DFT results

With rev-vdW-DF2//r2SCAN+rVV10, we obtain for the reaction OH(surface) + HCl(g) → Cl(surface) + H2O(g) on hydroxylated bixbyite In2O3(111) (3.4 bridging OH nm⁻²) after exchange of 3.4 OH nm⁻² for Cl (surface area of 1.78 nm² per cell) (remark: not checked against measurements) an avg. reaction energy, zero to current coverage of -0.66 eV and a mean ΔE_rxn from 2.3 nm⁻² up to this coverage of -0.34 eV. Calculations on CF adsorbed on α-cristobalite SiO2(101) with 4.9 single silanols per nm² (coverage 0.61 per nm², intact) with r2SCAN+rVV10 (remark: at best metastable, as a reacted form is lower in r2SCAN+rVV10) yield a shortest bond from adsorbate C to surface O of 2.02 Å and a largest change in d(C–F) from the free to the adsorbed molecule of 0.017 Å. With r2SCAN-D4/SMD//B3LYP-D4 with 12 explicit outer waters, we obtain for the aqueous equilibrium [Fe(H2O)6]³⁺ + Br⁻ ⇌ [FeBr(H2O)5]²⁺ + H2O (remark: the same calculation in ωB97M-V/SMD missed its lab check; the method's mean absolute error on like measurements is 1.9 log units) a log₁₀ K_bind (25 °C) of 1.1. With PBEsol + Boltzmann transport with a constant relaxation time, we obtain for orthorhombic platinum silicide (r2SCAN-relaxed structure, b < a < c) (remark: the same calculation in r2SCAN missed its lab check on Hall coefficients for a constant mean free path; the lattice has imaginary phonons at 295 K in one or more functionals; the mean Hall coefficient's sign depends on the scattering that is assumed) an ordinary R_H at 295 K (H ∥ a, low-field limit, negative if electron-like) of 2.29 ×10⁻¹⁰ m³/C, a weak-field ordinary Hall coefficient at 295 K with the magnetic field along the b axis of -3.64 ×10⁻¹⁰ m³/C, a R_H (ordinary, B → 0, B ∥ c, T = 295 K, negative if electron-like) of 2.91 ×10⁻¹⁰ m³/C and a direction-averaged ordinary low-field Hall coefficient R_H at 295 K (negative for electrons) of 0.521 ×10⁻¹⁰ m³/C. With ωB97X-D3(BJ), we obtain for the product complex of the gas-phase abstraction MoF6 + H → MoF5 + HF (doublet) a Mo–F separation for the bond that undergoes scission in the reaction of 2.38 Å, a Mayer bond order of the Mo–F bond broken in the reaction of 0.21, a H-F bond distance (bond that forms during the reaction) of 0.94 Å and a hydrogen-fluorine bond order from Mayer analysis for the bond that the reaction forms of 0.92. Calculations on interstitial O2 in a-InGaZnO4 (cooling rate 270 K/ps) (E_F at the conduction band minimum, O2 gas reservoir, average for sites adjoining voids) with DD-PBE0 (remark: a learned potential made the glass; not checked against measurements, and a related check on crystals missed; without dispersion) yield an E^f (q = 0) of 0.74 eV, an E^f (q = -1) of -0.45 eV and an E^f (q = -2) of -1.25 eV. With r2SCAN-D4//PBE0-D3(BJ), we obtain for the gas-phase reaction SnH3(iPr) → SnH3 + iPr an enthalpy of bond dissociation at 298 K of 223.9 kJ/mol. With DFT-HSE06, we obtain for the Mn_Si defect in diamond cubic silicon [Fd-3m, no. 227] (total spin moment of 2 μB in the +1 charge state and 3 μB in the 0 charge state) (remark: may be a broken-symmetry spin state) a configuration coordinate displacement ΔQ for the +1/0 transition of 1.59 amu^½ Å and a largest single-atom relaxation between charge states +1 and 0 of 0.09 Å.